Simulation summary

Q: What does HSE03 give for the (10-10) surface of wurtzite MgO (space group P63mc) (5.7 Å film)?
A: The calculated direct gap E_g,dir is 4.258 eV.
Experimentally, bulk MgO (rock salt, Fm-3m) has a band gap of 7.7 eV.

Q: What does GGA-PBEsol give for the (100) surface of PbCdSe2 (space group Pmn21) (8.1 Å film)?
A: The calculated direct gap E_g,dir is 1.312 eV.

Task: estimate the r2SCAN+rVV10 result for a two-dimensional structure of monoclinic Bi₃SbTe₆ (space group No. 6) (2 monolayers).
Answer: calculated direct gap E_g,dir 0.678 eV

Task: estimate the HSE06@PBE result for a (11-20) film of InGaSb2 (about 9 Å thick, with As for the outermost Sb).
Answer: calculated direct gap E_g,dir 1.574 eV

Task: estimate the GGA-PBEsol result for the (11-20) surface of Mg4S2SeTe (space group P3m1) (8.4 Å film).
Answer: calculated direct gap E_g,dir 2.454 eV

Q: What does HSEsol give for the (100) surface of AlPS4 (space group I-4) (11.1 Å film)?
A: The calculated direct gap E_g,dir is 3.117 eV.

Task: estimate the PBEsol+D3(BJ) result for a two-dimensional structure of rhombohedral Sb₂Te₃ (space group No. 166) (3 monolayers).
Answer: calculated direct gap E_g,dir 0.286 eV

Task: estimate the r2SCAN+D3(BJ) result for a two-dimensional structure of hexagonal ordered InSe₀.₅S₀.₅ (space group No. 186) (2 monolayers).
Answer: calculated direct gap E_g,dir 1.671 eV

Task: estimate the HSEsol result for trigonal CuAgCl₂ (112̄0) (space group No. 156) (film thickness 7.9 Å).
Answer: calculated direct gap E_g,dir 2.866 eV

Task: estimate the DFT-LDA result for the (11-20) surface of GaAlSb2 (space group R3m) (4.3 Å film).
Answer: calculated direct gap E_g,dir 1.322 eV

Q: What does HSE06@PBE give for a (0001)-oriented film of Rh₂S₃ (ca. 8 Å thick, outermost rhodium exchanged for indium)?
A: The calculated direct gap E_g,dir is 2.058 eV.

Task: estimate the HSE result for zinc-blende ZnTe (110) (film thickness 8.7 Å).
Answer: calculated direct gap E_g,dir 2.602 eV
As measured, bulk ZnTe (sphalerite, F-43m) has a band gap of 2.2 eV.

Q: What does r2SCAN+D3(BJ) give for zircon-type ThGeO₄ (110) (film thickness 12.8 Å)?
A: The calculated direct gap E_g,dir is 4.188 eV.

Task: estimate the HSE06@PBE result for a two-dimensional structure of rhombohedral MoS₂ (1L) (remark: doubtful: the step to a band edge, which was taken from another method's bands, may not hold here).
Answer: calculated direct gap E_g,dir 2.328 eV

Task: estimate the r²SCAN result for monoclinic GaAl₂In₃N₆ (010) (space group No. 8) (film thickness 14.9 Å).
Answer: calculated direct gap E_g,dir 1.120 eV

Q: What does HSE06@PBE give for a (100) film of HfO2 (about 12 Å thick, with Se for the outermost O)?
A: The calculated direct gap E_g,dir is 1.387 eV.